First-principles data

a-InGaZnO4 (6.9 OH/nm²), surface Ga atom (bonded to 4 O; 2.1 Å below the adsorbate-free surface's top heavy atom) beside reacted GaMe3 (split into C2H6Ga (on O) and CH3 (on Ga)), adsorption density 0.86 nm⁻² by PBEsol ΔSCF on r2SCAN+rVV10 geometries (remark: its lab check passed, but had no case like this; one small patch, and a learned potential made the glass; the surface is metastable, as it has a lower form; its calibration, in a metal, may not carry over; other products may be lower) → binding energy Eb of the gallium 2p3/2 level with respect to the vacuum level of the surface without adsorbates (calibrated to one measured line) 1122.11 eV